Calculations on ScGa2AlO6 (R3) with DFT (r2SCAN) yield a mean electron effective mass of 0.39 m_e.